First-principles data

NiIrSi$_{4}$ in P4/mmm, #123
functional: r2SCAN
mean atomic volume: 14.1 Å^3/atom

K$_{15}$In$_{7}$Ir$_{8}$O$_{30}$ in Cm, #8
functional: r2SCAN
mean atomic volume: 13.8 Å^3/atom

antimony telluride in C2/m, #12
functional: rev-vdW-DF2
heat of formation: -0.10 eV atom⁻¹
expt.: Sb2Te3 (rhombohedral, R-3m): formation enthalpy = -56.5 kJ/mol, or -0.117 eV/atom (298 K)

Cs2Ba3Mo3Re2O20 in Cc
functional: r2SCAN
Wulff area ratio A$_{hkl}$/A$_{total}$ for the dominant form: 63 %

ReAu$_{5}$Bi$_{3}$Sb$_{3}$As$_{6}$ in P-3, #147, (11-20) slab
functional: r2SCAN
surface energy σ: 0.45 J/m²

RbPb$_{2}$I$_{4}$Br in P2$_{1}$/c, #14
functional: vdW-DF3-opt2
ρ: 6.02 g/cm³
ΔE vs. competing phases: 14 meV per atom

Cs$_{2}$KYH$_{4}$F$_{2}$ in I4/mmm, #139
functional: HSE06
calculated direct band gap: 3.78 eV
calculated energy gap including spin-orbit interaction: 3.78 eV

KIr$_{2}$O$_{4}$ in Pmmn, #59
functional: r2SCAN
remark: the magnetic order is undecided
maximum atomic magnetic moment μ$_{max}$: 0.25 Bohr magnetons
μ_0M_s: 0.06 T
spin polarization ratio at the Fermi energy (absolute value): 38 %
energy change from FM to the most stable non-FM ordering: 0.0 meV per magnetic atom

MgWSiO$_{6}$ in P312, #149
functional: r2SCAN
magnetization M: 0.00 Bohr magnetons per atom

HfZrC$_{2}$ in I4$_{1}$/amd, #141
functional: r2SCAN
bulk modulus K: 238 GPa

HgSiS$_{3}$ in Pnma, #62, (011) slab
functional: r2SCAN
surface energy σ: 0.23 J/m²

Mg$_{20}$Ti$_{7}$O$_{26}$ in R3m, #160
functional: r2SCAN
remark: the magnetic order is undecided
maximum atomic magnetic moment μ$_{max}$: 0.97 Bohr magnetons
μ_0M_s: 0.00 T
energy change from FM to the most stable non-FM ordering: -1 meV per magnetic atom

NiPdP$_{4}$ in P2/c, #13
functional: r²SCAN+rVV10
heat of formation: -0.44 eV atom⁻¹

Hf$_{7}$N$_{8}$ in R-3m, #166
functional: r²SCAN+rVV10
heat of formation: -1.90 eV atom⁻¹

beta-cobalt aluminide
functional: r²SCAN, from the Fermi surface
average Drude plasma frequency: 4.28 eV

LaSbS3 in P21/c
functional: r²SCAN+rVV10
mean atomic volume: 25.7 Å^3/atom

V$_{8}$Si$_{9}$As$_{7}$ in P4mm, #99
functional: r2SCAN
magnetization M: 0.00 Bohr magnetons per atom

CH$_{4}$S$_{6}$ in R3, #146
functional: r²SCAN+rVV10
bulk modulus K: 14 GPa

Mo2Tc2C3 in P63/mmc, (10-13) surface
functional: r2SCAN
surface energy σ: 3.32 J/m²

LiGaZrSn$_{2}$Ta$_{2}$O$_{13}$ in C222$_{1}$, #20, interstitial hydrogen
functional: the study of a defect (r²SCAN, against HSE06's band edges)
defect formation energy at mid-gap under the most favorable growth conditions: -0.15 eV

AgSeO3 in C2/m, monoclinic
functional: vdW-DF-cx
magnetization M: 0.00 Bohr magnetons per atom

Zr3AlN in Pm-3m
functional: r2SCAN
magnetization M: 0.00 Bohr magnetons per atom

In3N in Imm2, (100) surface
functional: RPBE
oxygen adsorption energy calculated with the RPBE functional: 0.61 eV
adsorption energy of CO calculated with the RPBE functional: -0.01 eV
RPBE ΔΔE_ads (O − CO): 0.63 eV

Cd$_{3}$Al$_{7}$B$_{12}$ in P-6m2, #187
functional: r2SCAN
bulk modulus K: 109 GPa

Th$_{4}$HfGe$_{3}$ in I4/mcm, #140
functional: PBEsol
mean energy for a set of vacant lattice sites: 1.52 eV

Sr2La4Al6O16(O2) in Pm
functional: r2SCAN
heat of formation: -3.35 eV atom⁻¹

MnPd$_{6}$Pb in R-3m, #166
functional: r2SCAN
calculated bandgap energy: 0.00 eV

Li$_{2}$BiTaO$_{6}$ in Pc, #7, (010) slab
functional: r²SCAN+rVV10
remark: a learned potential puts a cut that couldn't be used 0.26 J/m² lower
semi-local DFT ionization potential (IP): 7.89 eV
semilocal EA: 6.12 eV

PuOTe in P4/nmm, #129
functional: r2SCAN
ρ: 10.55 g/cm³
ΔE vs. competing phases: 18 meV per atom
cohesive energy per atom: 5.20 eV atom⁻¹
DOS at E$_{F}$: 0.20 per eV per atom

Sr$_{3}$SnS$_{4}$ in Pmmm, #47
functional: r²SCAN+rVV10
ρ: 3.98 g/cm³
ΔE vs. competing phases: 40 meV per atom
cohesive energy per atom: 4.66 eV atom⁻¹

Ru$_{3}$ZnAl$_{5}$ in Fdd2, #43
functional: r2SCAN
calculated bandgap energy: 0.00 eV

In$_{4}$Ga$_{2}$O$_{9}$ in Cmcm, #63
functional: HSE06
calculated bandgap energy: 2.94 eV